DFT results

Formula  Space group  Theory  Remark  Result
orthorhombic NaLaRu4As4  Cmmm  r²SCAN  -  shear modulus G 44 GPa; modulus of elasticity 113 GPa
RhGa3  Cmcm  r²SCAN+DMFT at 600 K with a fixed double counting  -  minimum of the magnetic-ion character at the VBM and at the CBM (DMFT, 0 if gapless or if the gap is set by a wide band) 0.00 %
BaCrRuH6  Cc  r²SCAN  -  magnetic moment 0.00 μB/atom
orthorhombic LaAgMgSe3  Cmcm  r²SCAN+rVV10  -  calculated smallest direct gap 1.82 eV
rhombohedral GaVO3  R-3  r²SCAN+U  -  volume per atom 9.9 Å³/atom
hexagonal WBeB  P6_3/mmc  r²SCAN, Reuss's bound at 300 K  -  BR (300 K, r2SCAN) 275.3 GPa
Ca3Co13C2  P6/mmm  r²SCAN  the magnetic order is undecided  magnetic moment 1.05 μB/atom
monoclinic Zr3Mo2Co2Si2  P2_1/m  r²SCAN  the magnetic order is undecided  magnetic moment 0.25 μB/atom